DFT results

When a single Cu adatom at an A step (with a square microfacet), with Ag in every second site of its edge, of Cu(111) is calculated with transition-state theory on RPBE with r2SCAN+rVV10's prefactor (remark: the same calculation in r2SCAN+rVV10 missed its lab check on barriers; the added element's arrangement is assumed; only a scale, as the barrier is under 3 kT), the Γ_hop per path on the terrace at 25 °C is 2.1e+11 s⁻¹, the Γ_hop per path on the terrace at 100 °C is 3.3e+11 s⁻¹, the Γ_hop per path on the terrace at 250 °C is 5.5e+11 s⁻¹ and the Γ_hop per path on the terrace at 400 °C is 7.3e+11 s⁻¹.
When the oxidation of the Ge–Si bond in the SiGe cluster model GeH3-SiH3 by H2O2 in aqueous solution (microsolvated by 3 additional H2O, c(etchant) = 1 mol/L, oxidation in multiple steps) is calculated with ωB97M-V/SMD//B3LYP-D4 (remark: this method missed its lab check), the electronic energy ΔE of the prereaction complex referenced to the free reactants is -16.9 kJ/mol, the E_el(TS1) − E_el(separated reactants) for Si–O bond formation with 2 H transfers is 57.6 kJ/mol, the electronic energy of the intermediate relative to the separated reactants (with the bond whole) is 56.1 kJ/mol, the electronic energy of the second transition state relative to the separated reactants (Ge-O forms, Ge-Si breaks, O-O breaks and H transfer) is 90.4 kJ/mol and the electronic energy of the product complex relative to the isolated reactants is -457.5 kJ/mol.
When a Zn atom (bonded to 3 O and 1 H; to 4 O without the defect; 1.55 Å from the defect) at an O vacancy holding one H (charge +1; as H on metal; the missing O was bonded to 1 In and 2 Zn; nearest metals Zn at 1.5 Å, Zn at 1.6 Å, In at 2.5 Å, Ga at 2.9 Å and Zn at 3.4 Å) in low-density non-crystalline InGaZnO4 (mass density 5.53 g/cm³) is calculated with DFT-r2SCAN (remark: such values missed their lab check; a learned potential made the glass), the ⁶⁷Zn NMR quadrupolar coupling parameter C_Q is -27.3 MHz and the quadrupolar asymmetry is 0.63.
We ran DFT-HSE06 on O replacing P in 3C-GaP (charge 0, spin 1/2, about C3v symmetry, nucleus: P with 4 Ga at 2.36 Å, 5.95 Å from the atom with the most spin, mean of 3 alike) (remark: the isotropic part lacks core polarization) and found that its ³¹P isotropic hyperfine interaction a_iso is 51.8 MHz and its axial hyperfine parameter b of phosphorus-31 (with A∥ = a + 2b) is 4.96 MHz.